Calculated properties

Formula & Symmetry & Case & Method & Remark & Electron effective mass [electron masses] \\
\hline
triclinic Ag2 Ba1 S3 Se1 Si1 & P1 & - & SG4 & - & 0.24 \\
rhombohedral O8 Sb2 Sr3 & R-3m & +1% biaxial strain in the (0001) plane & r2SCAN meta-GGA & - & 0.40 \\
trigonal Al4 As5 B2 P1 & P3m1 & - & HSE06 hybrid DFT & - & 0.17 \\
monoclinic Ba1 P3 & P2$_1$/c & - & r2SCAN meta-GGA & doubtful & 0.79 \\